## rhombohedral MgVSe<sub>2</sub> in R-3m, No. 166
r2SCAN results
magnetic moment: 0.0 μB per atom

## Ni2SiO4 in Fd-3m
r2SCAN+U results
D<sub>calc</sub>: 5.32 g cm⁻³
experimental value: density = 5.351 g/cm³ (spinel, single crystal, 298 K)

## Zr2TiC3 in P-3m1
r2SCAN results
ΔH<sub>f</sub>: -0.9 eV per atom

## rhombohedral Bi<sub>2</sub>IrO<sub>6</sub> in R-3, No. 148
r2SCAN results
D<sub>calc</sub>: 9.88 g cm⁻³
energy relative to competing phases: 124 meV per atom
cohesive energy: 4.13 eV per atom
N(E<sub>F</sub>): 0.42 per eV per atom

## orthorhombic Ca<sub>2</sub>Cu<sub>5</sub>N<sub>3</sub> in Amm2, No. 38
r2SCAN results
average volume per atom: 13 Å³ per atom

## tetragonal CuMg<sub>4</sub>O<sub>5</sub> in I4/mmm, No. 139
r2SCAN results
remark: the magnetic order is undecided
magnetic moment: 0.1 μB per atom

## CaNi5N4 in P4/mmm
r2SCAN results
D<sub>calc</sub>: 5.52 g cm⁻³
energy relative to competing phases: 289 meV per atom
cohesive energy: 4.39 eV per atom
N(E<sub>F</sub>): 0.35 per eV per atom

## rhombohedral Pd<sub>15</sub>P<sub>2</sub>(11-23) slab in R-3, No. 148
r2SCAN results
surface energy σ: 1.5 J m⁻²

## monoclinic CuIn<sub>2</sub>GeO<sub>6</sub> in C2/m, No. 12
r2SCAN results
ΔH<sub>f</sub>: -1.4 eV per atom

## V3O4 in I41/amd
r2SCANh results
theoretical E<sub>g</sub>^dir: 1.22 eV
D<sub>calc</sub>: 4.83 g cm⁻³

## LiCdBi in F-43m
r2SCAN+rVV10 results
magnetic moment: 0.0 μB per atom

## triclinic Cu<sub>2</sub>GeO<sub>5</sub> in P-1, No. 2
r2SCAN results
maximum local magnetic moment: 0.60 μB
saturation magnetisation μ_0M_s: 0.00 T